Calculated properties

C_O with added H near the a-SiO2/a-InGaZnO4 interface, 2.2 Å deep in a-InGaZnO4, measured from interface 2 | r²SCAN (remark: one site in one model; includes a wider rearrangement of the stack; an unsure charge correction; the passivant doesn't stay bonded at the defect; not checked against measurements) | binding energy versus interstitial H 6.0 Å into amorphous InGaZnO4, positive if bound, p-type limit with EF at the a-InGaZnO4 VBM -0.46 eV | energy to release H to an interstitial site 6.0 Å into amorphous InGaZnO4, Fermi level at mid-gap of amorphous InGaZnO4 -0.46 eV | energy to release H to an interstitial site 6.0 Å into amorphous InGaZnO4, Fermi level at the CBM of amorphous InGaZnO4 -0.46 eV